First-principles data

compound, case, functional, smallest C-Ru-allyl angle [degrees], largest C-Ru-allyl angle [degrees], Cl-Ru-allyl angle [degrees]
gaseous Ru(allyl)Cl(CO)2⁺, "doublet, cation of: (allyl)dicarbonylchlororuthenium", ωB97X-D3(BJ), 98, 118, 135